When NaInO (#123) is calculated with RPBE, the DOS within ~0.2 eV of E$_F$ is 0.214 states/eV per atom, the G$_{Hill}$ is 29.71 GPa, the Young's modulus (Voigt–Reuss–Hill average) is 71.13 GPa, the C11 is 59.19 GPa, the C12 is 14.17 GPa and the C13 is 17.04 GPa.
We ran MACE-MPA-0 (machine-learned potential) on Mg2ZrTiO6 (P4/mmm) and found that its V/N is 13 Å³/atom.
We ran GGA-PBEsol on Mn6RuPtC2 (P4/mmm) (on the lattice of Mn6RuPtN2) (remark: doubtful) and found that its average nearest-neighbour interatomic distance is 2.047 Å and its C-site bond length averaged over the 6 nearest neighbours is 1.904 Å.
When HfZr2CN2 (P3m1) is calculated with PET-OMAD-S (machine-learned potential), the B$_0$ is 233 GPa.